When ZrHfO₄ (I4̄m2, #119) is calculated with GW (G0W0@PBE), the calculated energy gap is 5.8 eV.